HSE06@PBE gives ordered GeS₀.₂₅Se₀.₃₇₅Te₀.₃₇₅ (Pm) a calculated largest spacing between adjacent energy levels near the Fermi level of 0.909 eV and a calculated energy separation between the highest filled and lowest empty states of 0.909 eV.
PBE gives the (0 0 1) surface plane of AuIn₂Sn₂ (C2/m) (slab thickness = 6.4 Å) a work function Φ of 4.10 eV.
PBE gives the (1 0 0) surface plane of ordered W₀.₅Mo₀.₅GeSi (C2/m) (slab thickness = 8.1 Å) a mean NN distance of 2.598 Å, a slab thickness between the outermost nuclei of 6.922 Å and a separation of the closest pair of atoms of 2.529 Å.
PBEsol gives the (1 0 0) surface plane of C54-titanium disilicide (slab thickness = 7.1 Å) a surface energy σ of 2.35 J m⁻².
LDA gives t-hafnium dioxide a calculated band gap Eg of 4.38 eV. In experiments on HfO2 (phase not stated), the band gap is 5.8 eV (approximate).
r²SCAN gives the (1 0 0) surface plane of Cu₂As (P4/nmm) (slab thickness = 3.8 Å) a work function Φ of 5.05 eV.
HSE06 gives a neutral P vacancy (site 3 of 6) in InGa3Al2P6 (P3m1) (36-atom cell) a calculated energy separation between the highest filled and lowest empty states of 0.000 eV, a total spin magnetic moment of the cell of 1 Bohr magnetons and a largest on-site spin moment of 0.125 Bohr magnetons.
HSE06@PBE predicts that In2GaAl3P3N3 (Cm) has a calculated band gap Eg of 1.58 eV.
LDA gives the (10-10) surface plane of ordered KCl₀.₅Br₀.₅ (R-3m) (slab thickness = 5.1 Å) an EA of 1.89 eV.
PBE gives the (11-20) surface of Nb4C2PS (P-6m2) (5.0 Å film) a DOS within ~0.2 eV of EF of 0.541 states/eV per atom.
r²SCAN+D3(BJ)-ATM gives Ge substituting for Al in Cs₂AgAlCl₆ (Fm-3m) (1 out of 4) (remark: doubtful: the moment doesn't fit the electron count, so bands are partly filled on this k-mesh) a total spin magnetic moment of the cell of 0.750 Bohr magnetons and a largest on-site spin moment of 0.142 Bohr magnetons.
LDA predicts that the (110) surface of 3C-SiC (F-43m) (4.6 Å film, hydrogen-capped) has an ionization potential (IP) of 5.24 eV.
PBEsol gives a neutral Cu interstitial defect in ilmenite-type lithium metaniobate (supercell size: 40 atoms) a largest displacement of a host atom of 0.361 Å.
PBEsol gives the (0 0 1) surface plane of Nb₄CrN₅ (I4/mmm) (slab thickness = 11.0 Å) (remark: not the ground state) a work function Φ of 3.33 eV.
HSEsol gives the neutral Te vacancy (next to 1 Bi and 2 Sb) in a sheet of BiSbTe₃ (supercell size: 20 atoms) (remark: doubtful) an ionization potential (IP) of 4.86 eV.
PBEsol gives Ga₂AlPAs₂ (I-4m2) a unit cell dimension a of 3.956 Å and a lattice constant c of 16.77 Å.
PBEsol gives W₄Co₄B₂AsP (Pm) a DOS within ~0.4 eV of EF of 0.634 states/eV per atom and an energy relative to the composition-weighted average of W₂Co₂BP and W₂Co₂BAs in their Pmn21 forms of 2.922 meV per atom.
SevenNet-0+D3(BJ) (machine-learned potential) gives alumotantite (aluminum orthotantalate) a heat of formation of -3.01 eV atom⁻¹.
HSE06 gives half-Heusler TiPtSn a calculated largest spacing between adjacent energy levels near the Fermi level of 1.314 eV and a calculated energy separation between the highest filled and lowest empty states of 1.314 eV.
r²SCAN+rVV10 gives a neutral Cu interstitial in Mg3ICl5 (P31m) (27-atom cell) a total spin magnetic moment of the cell of 1 Bohr magnetons and a largest on-site spin moment of 0.256 Bohr magnetons.
PBE predicts that Pb substituting for Al in In₂AlAs₃ (Cm) (1 out of 5) (remark: doubtful: it includes the strain energy of another functional's geometry) has a substitution energy of 1.41 eV.
r²SCAN predicts that Y2ScGaN4 (Cm) has an orientationally averaged electronic relative permittivity εr,∞ of 8.234 and a mean long-wavelength refractive index of 2.869.
SevenNet-l3i5 (machine-learned potential) predicts that Zn substituting for Ag in CaAgP (P-62m) (1 out of 9) has a substitution energy of -0.28 eV.
PET-OMat-S (machine-learned potential) predicts that the (11-20) surface plane of HfZrVN₃ (P3m1) (slab thickness = 6.3 Å) has a surface energy σ of 2.22 J m⁻².